Within DFT-PBEsol, Sn2Zn3Se2Te3 (space group C2/m, #12) is found to have a volume per atom of 24 Å^3/atom.